Calculations on Sb on Ru's site in amorphous Ru50Ti50 (mean over sites) with DFT-r2SCAN (remark: not checked against measurements; a learned potential made the glass; sites were chosen for an easy hop of the host's atom) yield an energy gained on bringing a Ru vacancy from far away to a neighbouring site of 0.42 eV.
Calculations on substitutional titanium on an ruthenium site in a-Ru50Zr50 (mean of the per-site values) with RPBE on r²SCAN geometries (remark: not checked against measurements; a learned potential made the glass; some hops differ from the host atom's; sites were chosen for an easy hop of the host's atom) yield an energy gained on bringing a Ru vacancy from far away to a neighbouring site of -0.40 eV.